Formula; System; Method; Remark; log10 surface reaction rate constant (s⁻¹, from the adsorbed state, 300 °C); log10 surface reaction rate constant (s⁻¹, from the adsorbed state, 400 °C)
α-cristobalite SiO2(101) slab with 4.9 single Si–OH groups per square nanometer of surface; "reaction O-Si(SiCl3)(OH)2* + H2O → O-Si(OH)3* + SiHCl3 (co-reactant's ligand exchange; following O-H* + Si2Cl6 → O-Si(SiCl3)Cl2* + HCl and then O-Si(SiCl3)Cl2* + H2O → O-Si(SiCl3)Cl(OH)* + HCl and then O-Si(SiCl3)Cl(OH)* + H2O → O-Si(SiCl3)(OH)2* + HCl; the grafted Si is bonded to one O of the surface; SiCl3 = trichlorosilyl), A_cell = 1.63 nm²"; transition-state theory on rev-vdW-DF2//r2SCAN+rVV10; "r2SCAN+rVV10 missed its lab check on barriers; a higher saddle may lie on the way"; 2.2; 3.6